DFT results

Formula & Symmetry & Functional & net magnetization [μB/atom] \\
\hline
GdK$_{2}$O$_{6}$U & Fm$\bar{3}$m & r²SCAN+U & 0.60 \\